Computed values

stepped (000-1) surface of 4H-SiC (bilayer step height), all other surface sites capped by H, reaction CH3* + H* → CH2* + H2(g) (elimination from an adsorbed fragment; the group's H leaves with the other site's H, and its C atom bonds to that site) at an atom of a step's edge and a top atom bonded to it (Si-CH3 and C-H), cell cross-section 2.62 nm² parallel to the surface
functional: r2SCAN+rVV10
length of the new C-C bond in the product: 1.58 Å

baddeleyite-type HfO2, B atom occupying a Hf lattice site (B_{Hf}), charge -1, C1 symmetry, local vibrational mode: the 3rd highest of 3, mostly of atoms other than the defect's B
functional: HSE06 at r2SCAN's lattice
remark: its lab check passed, but had no case like this
harmonic wavenumber: 977 cm-1

4H-SiC/SiO2 heterostructure formed on the polar faces, C vacancy with 3 N in place of 3 Si beside it (charge -3; 3.8 Å into the 4H-SiC from the interface at the Si face (0001) of 4H-SiC; nearest its centre are N at 0.9 Å, C at 2.0 Å and Si at 2.0 Å) in a stack
functional: PBEsol on HSE06 geometries
remark: atoms' shifts narrowly missed their lab check; one small model of the interface; includes a wider rearrangement of the stack; atoms move off their sites
initial-state Si 2p binding-energy shift caused by the defect (one atom 3.2 Å from the defect's centre): -0.45 eV
initial-state C 1s binding-energy shift caused by the defect (one atom 3.3 Å from the defect's centre): 0.43 eV
initial-state C 1s binding-energy shift caused by the defect (one atom 3.4 Å from the defect's centre): -1.11 eV
initial-state Si 2p binding-energy shift caused by the defect (one atom 3.4 Å from the defect's centre): -0.76 eV
initial-state Si 2p binding-energy shift caused by the defect (one atom 3.7 Å from the defect's centre): -0.74 eV
initial-state C 1s binding-energy shift caused by the defect (one atom 4.3 Å from the defect's centre): -0.79 eV

amorphous oxide with a metal composition of In:Ga:Zn = 1:1:4, O atom (neighbours Zn at 1.94 Å (which has 4 O), Zn at 1.95 Å (4 O), Zn at 2.01 Å (4 O), Zn at 2.02 Å (3 O); 2.6 Å from the defect) at an O vacancy (charge 0; the missing O was bonded to 1 In and 3 Zn; nearest metals Zn at 1.5 Å, Zn at 1.7 Å, In at 1.9 Å, Zn at 2.5 Å and Zn at 3.6 Å)
functional: r2SCAN ΔSCF
remark: not checked against measurements; a learned potential made the glass
core-level O 1s binding-energy shift (relative to its element's mean in the defect-free film): -0.11 eV